First-principles data

Calculations on a tellurium dopant on an arsenic site (site 2 of 3) in ordered AlP<sub>0.5</sub>As<sub>0.5</sub> (Pm) (on 1 of 6 sublattice sites) with PBE (remark: doubtful) yield a net spin magnetization integrated over the cell of 0.261 μ_B and a maximum site-projected spin moment of 0.004 μ_B.

With vdW-DF-cx, we obtain for a nanosheet of WSeTe (remark: doubtful) a CBM depth below vacuum of 3.98 eV.

With PBE, we obtain for MnFeNi (11-20) (P3m1) (4.9 Å thick layer) (remark: doubtful: it includes the strain energy of another functional's geometry) a surface energy σ of 2.83 J m-2.

Calculations on a neutral magnesium vacancy (site 1 of 3) in Mg<sub>2</sub>ZnO<sub>3</sub> (P-3m1) (48-site supercell) with r²SCAN (remark: doubtful: the moment doesn't fit the electron count, so bands are partly filled on this k-mesh) yield a net spin magnetization integrated over the cell of 1.856 μ_B and a maximum site-projected spin moment of 0.229 μ_B.

With HSE06@PBE, we obtain for ordered Hf<sub>0.5</sub>Zr<sub>0.5</sub>O<sub>2</sub> (001) (P2<sub>1</sub>) (10.5 Å thick layer) a computed direct band gap of 3.680 eV.

With PBE, we obtain for a neutral Nb vacancy in NbO2 (I41/a) (24-atom cell, O-rich) (remark: doubtful) a formation energy of -5.18 eV.

With PET-MAD-S 1.6+D3(BJ) (machine-learned potential), we obtain for ordered Cd<sub>0.75</sub>Hg<sub>0.25</sub>Se<sub>0.75</sub>S<sub>0.25</sub> (Pm) a compression modulus of 53 GPa.

Calculations on vacancy-ordered double perovskite cesium hexaiodostannate (111) (20.9 Å thick layer) with PBE yield a surface energy σ of 0.04 J m-2.